Calculated properties

formula  symmetry  method  N(EF) [per eV per atom]
Sr3Ca7Pd4  C2/m  r²SCAN  0.61
WTe₂  Pmn2₁, orthorhombic  r2SCAN+rVV10  0.13